Simulation summary

| crystal | symmetry | functional | result |
|---|---|---|---|
| La2Mn2O7 | Fd-3m, No. 227 | vdW-DF-cx | mean electron mass 1.15 m_e |
| ordered Hf0.5Ti0.5Si2 | Amm2, No. 38 | PET-OMAD-S (machine-learned potential) | bulk modulus 133 GPa |